At the r2SCAN+rVV10 level, the ligand transfer F* + Hacac → acac* + HF, which hands acac to the added Ga atom (originally bonded to 6 F) on GaF3(01-12) with one added GaF3 unit (2.01 nm² cell) (remark: the product has a lower form) shows a length of the newly formed O-Ga bond in the product of 1.86 Å.